AuGa, (001) film, about 13 Å thick, with Al for the outermost Ga | DFT (PBE) | electron work function 4.34 eV
SnGeO4, (100) film, about 10 Å thick ({110} on the underlying tetragonal axes) | PBE+D3(BJ) | electron affinity χ 7.06 eV
SiSn (P3m1), Sb substituting for Sn (next to 3 Si and 1 Sn), 1 in 12 | DFT (PBEsol) | unit-cell edge length a 4.229 Å | lattice constant c 10.41 Å | average of the 4 shortest interatomic distances from the doping site 2.691 Å | relative change in volume per atom 0.425 %
TaWC (P3m1) | DFT-LDA (remark: doubtful: it includes the strain energy of another functional's geometry) | E_f -0.37 eV atom⁻¹
tetragonal CaBeTiPb2 (#129) | SevenNet-0 (machine-learned potential) | lowest optical-branch frequency at the BZ center (negative for an imaginary mode) 31.35 cm⁻¹
monoclinic BiSb3SeTe5 (#8) | PBEsol+D3(BJ) | calculated widest DOS gap near the Fermi level EF 0.254 eV | calculated ε(lowest unoccupied) − ε(highest occupied) 0.254 eV
monoclinic Ti2CN(010) (#12), 6.0 Å film | SevenNet-l3i5 (machine-learned potential) | surface formation energy 2.81 J m⁻²
AgAlTe2 (Fdd2) | MS2 | hole effective mass (harmonic mean over directions) 0.322 m_0
monoclinic Pb4HfZr3S12 (#6) | DFT (PBE) | electron band mass 0.70 m_0
PtSn4 (Ccce), (110) surface, 8.4 Å film | PET-OMat-S (machine-learned potential) | surface formation energy 0.50 J m⁻²
monoclinic Bi2Sb4Se2Te7 (#12), two-dimensional (2D) nanosheet, 2 layers | PET-OMat-S+D3(BJ) (machine-learned potential) | cleaving energy 0.40 J m⁻²
rhombohedral silicon (#166), V_Si^×, under +1% of biaxial strain in the (111) plane, 32-atom cell, from the pure elements | CHGNet 0.3.0 (machine-learned potential) | ΔEf 0.87 eV [experiment: Si (Fd-3m): vacancy formation energy 3.6 eV (error 0.2 eV)]
rhombohedral CuAlTi2O6 (#146), V_Cu^×, 40-atom cell, from the pure elements | r2SCAN meta-GGA (remark: doubtful: it includes the strain energy of another functional's geometry) | ΔEf -0.29 eV
ZrTiP2Cl2, Bi_Ti in a sheet, 1 in 6 | r2SCAN+D3(BJ) (remark: doubtful) | ionization potential 5.90 eV
cubic Ru3Sb(111) (#221), 4.5 Å film | DFT (PBEsol) | average DOS within approximately ±0.2 eV of the Fermi level 1.617 states/eV per atom
rhombohedral CuScAsCl (#160), two-dimensional (2D) nanosheet, 3 layers | PBE+D3(BJ) | cleaving energy 0.43 J m⁻²